Calculated properties

monoclinic HfO2 [No. 14], fluorine in an interstitial position, spin magnetic moments of 2 and 1 μB in charge states +1 and 0, respectively, metastable in charge state 0 by r2SCAN (remark: the same atoms are lower as another defect; one charge would lose its carrier to a band; such values missed their lab check) -> effective phonon energy (charge +1, along the +1/0 configuration coordinate) 23 meV, relaxation energy (charge 0, from the geometry of charge +1) 1.16 eV, Huang Rhys factor (charge 0, from the geometry of charge +1) 33, effective phonon energy (charge 0, along the +1/0 configuration coordinate) 29 meV, emission width at 0 K (electron capture at charge +1) 0.47 eV